Crystal; Symmetry; Functional; Result
monoclinic thallium gallium selenide; -; r2SCAN+rVV10; "shear modulus 8 GPa; Young's modulus 22 GPa"
Ti2PdBi; I4/mmm; r2SCAN meta-GGA; volume 22 Å³ per atom